Computed values

Si/Ti-terminated C54-TiSi₂(131) with one Ti atom at 2.8 Å depth replaced by Br, Br relaxes to an off-site position, axes chosen so that a < b < c by RPBE on rescaled rev-vdW-DF2 geometries (remark: the same calculation in rev-vdW-DF2 missed its lab check on pure metals; a host atom moved far off its site; metastable, as a structure with a displaced host atom lies over 1 eV lower) → energy to replace one titanium atom with bromine, referred to gaseous HBr less half a molecule of H₂ and to solid titanium 5.69 eV